{"compound": "Hf3N4Sc2", "space_group": "P-3m1", "system": "(10-13)-oriented surface", "method": "RPBE", "remark": "on (10−13)", "barrier to splitting gaseous CO in RPBE [eV]": 0.00}
{"compound": "Hf2NZn", "space_group": "P63/mmc", "system": "(0001)-oriented surface", "method": "RPBE", "remark": "on the Hf side of (0001), with the saddle 1.33 eV below the gas", "barrier to splitting gaseous CO in RPBE [eV]": 0.00}